| Compound | Symmetry | System | Method | Remark | γ_surf [J/m^2] |
|---|---|---|---|---|---|
| Mn6Si2B | No. 189 | (11-21) facet | r2SCAN | - | 1.91 |
| FeIr3 | No. 217 | (110) facet | r2SCAN | - | 2.70 |
| Rb3AgO | P63/mmc | (10-10) surface | r2SCAN | - | 0.10 |
| WTc2O7 | I-4m2 | (114) surface | r2SCAN | - | 0.81 |
| Hf2Ti3N4 | No. 164 | (10-12) facet | r2SCAN | - | 2.07 |
| Nb4V3Mn11 | P4/mmm | (101) surface | PBEsol | - | 2.97 |
| AlO(NO3) | I-4 | (120) surface | r2SCAN+rVV10 | - | 0.15 |
| BaSi(PO4)2 | No. 12 | (101) facet | r2SCAN | - | 0.78 |
| magnesium metaborate | No. 15 | (110) facet | r2SCAN | - | 0.70 |
| YZrMn2C2 | No. 115 | (101) facet | r2SCAN+rVV10 | - | 2.05 |
| Mn2Ir3Al2 | I4/mmm | (110) surface | r2SCAN | - | 2.23 |
| BeCN2 | No. 9 | (011) facet | r2SCAN | may be polar | 0.86 |